half-Heusler HfCoBi, 600 K by DFT (r2SCAN) -> frequency below which phonons contribute 50% of κ$_{L}$ in 100 nm grains 87 cm-1, frequency below which phonons contribute 90% of κ$_{L}$ in 100 nm grains 134 cm-1
Ba$_{2}$ScAlTe$_{5}$ [Cmc2$_{1}$], 600 K by r2SCAN+rVV10 -> frequency below which phonons contribute 50% of κ$_{L}$ in 100 nm grains 38 cm-1, frequency below which phonons contribute 90% of κ$_{L}$ in 100 nm grains 102 cm-1
La$_{6}$MnGe$_{2}$S$_{14}$ [P3], 300 K by DFT (r2SCAN) -> frequency below which phonons contribute 50% of κ$_{L}$ in 100 nm grains 43 cm-1, frequency below which phonons contribute 90% of κ$_{L}$ in 100 nm grains 81 cm-1
Mg$_{2}$NiCr$_{3}$S$_{8}$ [R$\bar{3}$m], 600 K by DFT (r2SCAN) -> frequency below which phonons contribute 50% of κ$_{L}$ in 100 nm grains 72 cm-1, frequency below which phonons contribute 90% of κ$_{L}$ in 100 nm grains 202 cm-1